Calculated properties

PBEsol on HSE06 geometries gives copper in an interstitial position paired with substitutional magnesium on the hafnium site in monoclinic HfO2 (charge 0, spin 1/2, about C1 symmetry, nucleus: O with 1 Cu at 1.90 Å, 2 Hf at 2.08 to 2.16 Å and 1 Mg at 2.27 Å, 1.9 Å from the atom with the most spin) an isotropic ¹⁷O hyperfine coupling a of -28.2 MHz, an axial ¹⁷O hyperfine coupling b (A∥ = a + 2b) of -19.2 MHz, a quadrupole coupling eQVzz/h of ¹⁷O of -3.95 MHz and a net spin on the atom (in its Voronoi cell) of 0.117 electrons.